Calculated properties

Formula	Case	Method	Remark	Bond dissociation energy at 0 K [eV]
gas-phase dissociation InMe2Cl → InMeCl + CH3	-	PBE0-D3(BJ)//ωB97X-D3(BJ)	not checked against measurements	2.56
gas-phase dissociation Si(CH2SiMe3)Cl3 → Si(CH2SiMe3)Cl2 + Cl	-	ωB97M-V//ωB97X-D3(BJ)	not checked against measurements	4.86
gas-phase dissociation RhCp(NCMe) → RhCp + MeCN	NCMe: acetonitrile	B2GP-PLYP-D3(BJ)//ωB97X-D3(BJ)	not checked against measurements	1.20
Mo–S bond in gas-phase MoS	-	PBE0-D3(BJ)//ωB97X-D3(BJ)	not checked against measurements	3.68
the gas-phase dissociation HOCH2CH2OH → CH2OH + CH2OH	parent molecule: ethylene glycol	r²SCAN-D4//ωB97X-D3(BJ)	not checked against measurements	3.23
gas-phase dissociation Et2S2 → CH3CH2SSCH2CH2 + H	parent molecule: diethyl disulfide	CCSD(T)//ωB97X-D3(BJ)	not checked against measurements	4.26
gas-phase dissociation BCl2(Me-amd) → BCl(Me-amd) + Cl	Me-amd: N,N'-dimethylacetamidinato	r²SCAN-D4//ωB97X-D3(BJ)	not checked against measurements	4.35
the gas-phase dissociation RhCl2(NH2) → RhCl(NH2) + Cl	-	CCSD(T)//ωB97X-D3(BJ)	not checked against measurements; some of this molecule's thresholds have a large triples correction; a ground state's spin is unsure	2.93
gas-phase dissociation InMe2(PH3) → InMe2 + PH3	-	PBE0-D3(BJ)//ωB97X-D3(BJ)	not checked against measurements	0.27
the gas-phase dissociation OAc → CH3CO + O	parent molecule: the neutral radical of the acetato ligand	ωB97M-V//ωB97X-D3(BJ)	not checked against measurements	4.37
the gas-phase dissociation SnCl2(PMe3) → SnCl2 + PMe3	-	ωB97M-V//ωB97X-D3(BJ)	not checked against measurements	1.07
splitting of a free SiF(NH2) molecule into neutral Si(NH2) and F fragments	-	r²SCAN-D4//ωB97X-D3(BJ)	not checked against measurements	6.21
gas-phase dissociation Ga(NEtMe)3 → Ga(NEtMe)2 + NEtMe	-	PBE0-D3(BJ)//ωB97X-D3(BJ)	not checked against measurements	2.97
gas-phase dissociation Se(OMe) → Se + OCH3	-	CCSD(T)//ωB97X-D3(BJ)	not checked against measurements	2.37
the gas-phase dissociation InMe2(SH) → InMe(SH) + CH3	-	ωB97M-V//ωB97X-D3(BJ)	not checked against measurements	2.71
gas-phase dissociation Cu(OEt) → Cu + OEt	-	B2GP-PLYP-D3(BJ)//ωB97X-D3(BJ)	not checked against measurements; a structure keeps a stray imaginary mode	2.54
splitting of a free IrI2 molecule into neutral IrI and I fragments	-	PBE0-D3(BJ)//ωB97X-D3(BJ)	not checked against measurements; includes a large, rough spin-orbit shift	2.89
gas-phase dissociation Ir(allyl)(CO)3 → Ir(allyl)(CO)2 + CO	-	ωB97M-V//ωB97X-D3(BJ)	not checked against measurements	0.75
splitting of a free CHBr3 molecule into neutral CBr3 and H fragments	-	CCSD(T)//ωB97X-D3(BJ)	not checked against measurements	3.97
splitting of a free SnF(OH) molecule into neutral Sn(OH) and F fragments	-	r²SCAN-D4//ωB97X-D3(BJ)	not checked against measurements	5.34
gas-phase dissociation SiMe2(CF3) → SiMe2 + CF3	-	ωB97M-V//ωB97X-D3(BJ)	not checked against measurements	2.64
gas-phase dissociation AlMe2Ph → AlMePh + CH3	-	B2GP-PLYP-D3(BJ)//ωB97X-D3(BJ)	not checked against measurements	3.49
splitting of a free CF3SO3H molecule into neutral CF2SO2OH and F fragments	parent molecule: trifluoromethanesulfonic acid	PBE0-D3(BJ)//ωB97X-D3(BJ)	not checked against measurements	5.06
the gas-phase dissociation Nb(NtBu)Br → NbBr + NtBu	-	B2GP-PLYP-D3(BJ)//ωB97X-D3(BJ)	not checked against measurements	5.82